At the hybrid DFT (HSE06) level, a neutral P vacancy in La3NPBi [P21/m, No. 11] (24-atom simulation cell) shows a near-Fermi-level density of states (DOS, window half-width ≈ 0.4 eV) of 0.289 states/eV per atom. According to r2SCAN+SOC, a neutral W vacancy in WAl3 [Pmm2] (32-atom cell, W-rich) (remark: doubtful: it includes the strain energy of another functional's geometry) has an energy of formation of 1.3 eV.